We ran optB88-vdW on brannerite-type CdV2O6 and found that its formation enthalpy is -2.5 eV atom⁻¹.
We ran DFT-PBE on CaInAl2As [P3m1] and found that its formation enthalpy is -0.3 eV atom⁻¹.